Q: What does r2SCAN+rVV10 give for Os/Zn(0001) (single adatom) (remark: this method missed its lab check on barriers; the adatom is partly embedded, or the surface buckles under it)?
A: The hopping diffusion barrier E_hop along the lowest-barrier direction is 1.114 eV.

Q: What does r2SCAN+rVV10 give for a rearranged form of fluorinated rutile TiO2(110), with terminal F and bridging F, after replacing 3.5 O per nm² by 2 F each (1.15 nm² cell) (remark: a rebuilt layer, which a real surface needn't reach; from a provisional projection; sensitive to the slab's thickness)?
A: The average ICOHP between added F and its bonded Ti neighbors (2 in all, at least one more than 0.6 Å above it) is -3.14 eV and the ICOBI_avg(F–Ti) for introduced F bound to 2 Ti (the highest of them more than 0.6 Å above that F) is 0.37.

Q: What does DFT-r2SCAN give for an O atom (bonded to 1 Ga and 3 Zn; 3.73 Å from the defect) at an O vacancy (charge +2; the missing O was bonded to 1 Ga and 3 Zn; nearest metals Ga at 1.8 Å, Zn at 2.2 Å, Zn at 2.3 Å, Zn at 2.3 Å and Zn at 3.1 Å) in amorphous Ga-Zn oxide (Ga:Zn = 1:2) (remark: not checked against measurements; a learned potential made the glass; without the cell's charged background, about 0.2 eV higher per unit of positive charge; with the core hole its sign may differ)?
A: The initial-state chemical shift of the O 1s binding energy from its mean in the defect-free film is 0.82 eV and the O 1s binding energy shift without final-state effects, relative to the same atom in the absence of the defect is 1.06 eV.

Q: What does PBEsol ΔSCF on r2SCAN+rVV10 geometries give for a surface Hf atom (bonded to 6 O; 0.9 Å below the adsorbate-free surface's top heavy atom) beside reacted SiH3(NiPr2) (split into C6H16NSi (on Hf and O) and H (on Hf)) on bare m-HfO2(001) surface (0.95 nm⁻² coverage) (remark: its lab check passed, but had no case like this; the surface is metastable, as it has a lower form; its calibration, in a metal, may not carry over; other products may be lower; less sure for a transition metal in a compound)?
A: The Hf 4f7/2 core-level binding energy (CLBE, from the surface's pre-adsorption vacuum level, aligned to one measured peak) is 21.71 eV.